{"formula": "ferroelectric orthorhombic HfO₂", "case": "hafnium–oxygen divacancy (V_{Hf}–V_{O}), charge -3, spin 1/2, on the O site with 3 Hf at a mean 2.10 Å, about C1 symmetry, nucleus: Hf with 6 O at 2.02 to 2.24 Å, with the most spin", "xc": "HSE06", "remark": "hardly checked against measurements for such a metal; the electron may be partly the host's own; the orbital term is left out, and may be large; the isotropic part lacks core polarization", "principal ¹⁷⁷Hf hyperfine value (smallest in size) [MHz]": 221, "principal ¹⁷⁷Hf hyperfine value (middle in size) [MHz]": 225, "principal ¹⁷⁷Hf hyperfine value (largest in size) [MHz]": 256}